{"formula": "TiMoSe4", "sg": "P-6m2", "case": "at 6 GPa", "xc": "optB88-vdW", "theoretical energy gap [eV]": 0.00}